First-principles data

We ran HSE06 on Ta_W with an adjacent S vacancy in freestanding single-layer 2H-WS2 (remark: such values missed their lab check) and found that its (0/+) level relative to the valence band maximum is -0.27 eV, its (0/+) level's depth below the conduction band minimum is 2.63 eV, its defect level ε(+1/0) with respect to the vacuum level is -6.38 eV, its (-/0) level relative to the valence band maximum is 0.65 eV, its (-/0) level's depth below the conduction band minimum is 1.71 eV and its defect level ε(0/-1) with respect to the vacuum level is -5.46 eV.

We ran r2SCAN+rVV10 on the reaction O-Ru(C5H5)(CO)2* + H2O → O-Ru(OH)(CO)2* + CpH (co-reactant's ligand exchange; following O-H* + RuCpEt(CO)2 → O-Ru(C5H5)(CO)2* + C2H6; the grafted Ru is bonded to one O of the surface) on hydroxylated α-cristobalite SiO2(101) with 4.9 single silanols per nm² (1.63 nm² cell) and found that its net Bader charge of the reacting Ru atom at the saddle point is 1.23 e, its net Bader charge of the reacting O atom at the saddle point is -1.14 e and its net Bader charge of the reacting H atom at the saddle point is 0.40 e.

When gaseous IrHBr2 is calculated with ωB97M-V//PBE0-D3(BJ), the energy of the broken-symmetry singlet relative to the triplet is 21.0 kJ/mol.

We ran BEEF-vdW on rev-vdW-DF2 geometries on an ordered monolayer of the thiol C11H24S (R-SH → RS* + H*, R = undecyl, H* on a surface anion) on WO3(001) (monoclinic, clean surface) (remark: this kind of calculation missed its lab check; at one density or more, protons moved, so the layer isn't quite the equation's product) and found that its optimal packing density in terms of energy per molecule, comparing 1.84 and 3.69 is 3.69 molecules/nm².